- 3C-CSi, Pt substituting for C (PtC), charge state +1, 1 unpaired electron, free-carrier scattering neglected, defect concentration 1 × 10²⁰ cm⁻³: HSE06 (partly with r2SCAN force constants) + T-matrix and Boltzmann transport (remark: the same calculation in r2SCAN missed its lab check on dopants that give free carriers; the defect's scattering is probably a little low; leaves out scattering by the defect's spin or reorientation; from a small supercell, whose images affect the defect strongly) lattice contribution to thermal conductivity at 300 K including boundary scattering with Lb = 20 nm 29.7 W m⁻¹ K⁻¹, lattice contribution to thermal conductivity at 300 K including boundary scattering with Lb = 100 nm 63.9 W m⁻¹ K⁻¹, lattice contribution to thermal conductivity at 300 K including boundary scattering with Lb = 1000 nm 98.1 W m⁻¹ K⁻¹
- GaInO4Zn (space group R3m, #160), Se substituting for O (SeO), ordered structure, O site coordinated by 1 Ga and 3 Zn, neutral charge state, defect concentration 1×10²⁰ cm⁻³, directionally averaged: r2SCAN + T-matrix and Boltzmann transport (remark: this method missed its lab check; the real, disordered material conducts heat much less well) lattice contribution to thermal conductivity at 300 K including boundary scattering with Lb = 20 nm 4.90 W m⁻¹ K⁻¹, lattice contribution to thermal conductivity at 300 K including boundary scattering with Lb = 100 nm 7.97 W m⁻¹ K⁻¹, lattice contribution to thermal conductivity at 300 K including boundary scattering with Lb = 1000 nm 13.1 W m⁻¹ K⁻¹
- C (space group Fd-3m, #227), substitutional Si impurity (SiC), defect conc. 1E20/cm³, charge 0: r2SCAN + T-matrix and Boltzmann transport (remark: this method missed its lab check) lattice contribution to thermal conductivity at 300 K including boundary scattering with Lb = 20 nm 64.1 W m⁻¹ K⁻¹, lattice contribution to thermal conductivity at 300 K including boundary scattering with Lb = 100 nm 184 W m⁻¹ K⁻¹, lattice contribution to thermal conductivity at 300 K including boundary scattering with Lb = 1000 nm 440 W m⁻¹ K⁻¹
- corundum-type Ga2O3, Sn substituting for Ga (SnGa), charge state +1, free-carrier scattering neglected, directionally averaged: PBEsol (partly with r2SCAN force constants) + T-matrix and Boltzmann transport (remark: the same calculation in r2SCAN missed its lab check on dopants that give free carriers; the defect's scattering is probably a little low) lattice heat conductivity for 1 × 10¹⁷ defects per cubic centimetre at 300 K 15.3 W m⁻¹ K⁻¹, κL at 300 K with 1 × 10¹⁸ defects/cm³ 15.2 W m⁻¹ K⁻¹, lattice thermal conductivity (LTC) with 1 × 10^19 defects/cm^3 at T = 300 K 15.2 W m⁻¹ K⁻¹, lattice contribution to the thermal conductivity at 300 K with 1 × 10²⁰ defects per cm³ 14.7 W m⁻¹ K⁻¹, κ_lat(300 K) at a defect concentration of 1×10²¹ cm⁻³ 11.7 W m⁻¹ K⁻¹
- AlN, B substituting for Al (BAl), neutral defect, directionally averaged: HSE06 (partly with r2SCAN force constants) + T-matrix and Boltzmann transport (remark: the same calculation in r2SCAN missed its lab check) lattice heat conductivity for 1 × 10¹⁷ defects per cubic centimetre at 300 K 340 W m⁻¹ K⁻¹, κL at 300 K with 1 × 10¹⁸ defects/cm³ 339 W m⁻¹ K⁻¹, lattice thermal conductivity (LTC) with 1 × 10^19 defects/cm^3 at T = 300 K 327 W m⁻¹ K⁻¹, lattice contribution to the thermal conductivity at 300 K with 1 × 10²⁰ defects per cm³ 257 W m⁻¹ K⁻¹, κ_lat(300 K) at a defect concentration of 1×10²¹ cm⁻³ 133 W m⁻¹ K⁻¹
- cubic AsB, Be substituting for B (BeB), q = -1, without phonon-carrier scattering: PBEsol (partly with r2SCAN force constants) + T-matrix and Boltzmann transport (remark: the same calculation in r2SCAN missed its lab check on dopants that give free carriers) lattice heat conductivity for 1 × 10¹⁷ defects per cubic centimetre at 300 K 1250 W m⁻¹ K⁻¹, κL at 300 K with 1 × 10¹⁸ defects/cm³ 1180 W m⁻¹ K⁻¹, lattice thermal conductivity (LTC) with 1 × 10^19 defects/cm^3 at T = 300 K 812 W m⁻¹ K⁻¹, lattice contribution to the thermal conductivity at 300 K with 1 × 10²⁰ defects per cm³ 286 W m⁻¹ K⁻¹, κ_lat(300 K) at a defect concentration of 1×10²¹ cm⁻³ 98.8 W m⁻¹ K⁻¹
- bixbyite In2O3 (space group Ia-3, #206), Mo substituting for In (MoIn), In position of site symmetry C2, defect charge +3, electron-phonon scattering not included: HSE06 (partly with r2SCAN force constants) + T-matrix and Boltzmann transport (remark: the same calculation in r2SCAN missed its lab check on dopants that give free carriers; the defect's scattering is probably a little low) lattice heat conductivity for 1 × 10¹⁷ defects per cubic centimetre at 300 K 12.8 W m⁻¹ K⁻¹, κL at 300 K with 1 × 10¹⁸ defects/cm³ 12.7 W m⁻¹ K⁻¹, lattice thermal conductivity (LTC) with 1 × 10^19 defects/cm^3 at T = 300 K 12.4 W m⁻¹ K⁻¹, lattice contribution to the thermal conductivity at 300 K with 1 × 10²⁰ defects per cm³ 10.2 W m⁻¹ K⁻¹, κ_lat(300 K) at a defect concentration of 1×10²¹ cm⁻³ 5.82 W m⁻¹ K⁻¹
- MgO (space group Fm-3m), K on Mg's site, charge -1, no free-carrier scattering, 1e20 defects/cm³: r2SCAN + T-matrix and Boltzmann transport (remark: this method missed its lab check on dopants that give free carriers) κL (300 K, defect mass perturbation only) 50.6 W m⁻¹ K⁻¹
- InP, Sb substituting for In (SbIn), charge state +2, free-carrier scattering neglected, defect concentration 1 × 10²⁰ cm⁻³: r2SCAN + T-matrix and Boltzmann transport (remark: this method missed its lab check on dopants that give free carriers; the defect's scattering is probably a little low) phonon thermal conductivity at 300 K with defect-induced force-constant changes but no mass difference 39.9 W m⁻¹ K⁻¹
- alpha-Al2O3 (space group R-3c, #167), F substituting for O (FO), charge state +1, free-carrier scattering neglected, directionally averaged: PBEsol (partly with r2SCAN force constants) + T-matrix and Boltzmann transport (remark: the same calculation in r2SCAN missed its lab check on dopants that give free carriers; the defect's scattering is probably a little low) lattice heat conductivity for 1 × 10¹⁷ defects per cubic centimetre at 300 K 36.5 W m⁻¹ K⁻¹, κL at 300 K with 1 × 10¹⁸ defects/cm³ 36.4 W m⁻¹ K⁻¹, lattice thermal conductivity (LTC) with 1 × 10^19 defects/cm^3 at T = 300 K 36.2 W m⁻¹ K⁻¹, lattice contribution to the thermal conductivity at 300 K with 1 × 10²⁰ defects per cm³ 34.2 W m⁻¹ K⁻¹, κ_lat(300 K) at a defect concentration of 1×10²¹ cm⁻³ 25.3 W m⁻¹ K⁻¹
- monoclinic HfO2 (space group P21/c), C on Hf's site, neutral, C relaxed off the site, like an interstitial beside a vacancy, averaged over directions: r2SCAN + T-matrix and Boltzmann transport (remark: this method missed its lab check; the host's anharmonic force constants fit less well than usual) lattice heat conductivity for 1 × 10¹⁷ defects per cubic centimetre at 300 K 13.0 W m⁻¹ K⁻¹, κL at 300 K with 1 × 10¹⁸ defects/cm³ 13.0 W m⁻¹ K⁻¹, lattice thermal conductivity (LTC) with 1 × 10^19 defects/cm^3 at T = 300 K 12.4 W m⁻¹ K⁻¹, lattice contribution to the thermal conductivity at 300 K with 1 × 10²⁰ defects per cm³ 9.42 W m⁻¹ K⁻¹, κ_lat(300 K) at a defect concentration of 1×10²¹ cm⁻³ 4.38 W m⁻¹ K⁻¹
- GaN, Ti substituting for Ga (TiGa), defect charge +1, conc. 1E20 cm-3, w/o free-carrier scattering, directional avg.: r2SCAN + T-matrix and Boltzmann transport (remark: this method missed its lab check on dopants that give free carriers; the defect's scattering is probably a little low) lattice contribution to thermal conductivity at 300 K including boundary scattering with Lb = 20 nm 18.9 W m⁻¹ K⁻¹, lattice contribution to thermal conductivity at 300 K including boundary scattering with Lb = 100 nm 48.6 W m⁻¹ K⁻¹, lattice contribution to thermal conductivity at 300 K including boundary scattering with Lb = 1000 nm 105 W m⁻¹ K⁻¹